Q: What does DFT (r2SCAN) give for BaPdO3 in R-3m?
A: The volume is 14.4 Å³/atom.